DFT results

## baddeleyite (zirconium dioxide), oxygen self-interstitial neighboring substitutional titanium on the zirconium site (Oᵢ–Ti_Zr), charge -1, spin 1/2, about C1 symmetry, nucleus: Zr with 8 O at 2.07 to 2.36 Å, 2.2 Å from the atom with the most spin
r2SCAN on HSE06 geometries results
remark: this charge is never the stable one; the isotropic part is numerically unsure by about 3 MHz; the isotropic part lacks core polarization; in a test radical the isotropic part was over 25% off the all-electron value
isotropic ⁹¹Zr HFCC: 10.6 MHz

## ordered Hf₀.₅Zr₀.₅O₂ (Pc, #7), substitutional tungsten on the hafnium site neighboring substitutional lanthanum on the hafnium site (W_Hf–La_Hf), polar orthorhombic phase, Hf and Zr in alternate (001) planes, charge -2, spin 3/2, about C1 symmetry, nucleus: Zr with 7 O at 2.05 to 2.31 Å, 3.46 Å from the atom with the most spin
r2SCAN on HSE06 geometries results
remark: hardly checked against measurements for such a metal; the isotropic part is numerically unsure by about 3 MHz; the isotropic part lacks core polarization; in a test radical the isotropic part was over 25% off the all-electron value
isotropic ⁹¹Zr HFCC: -5.00 MHz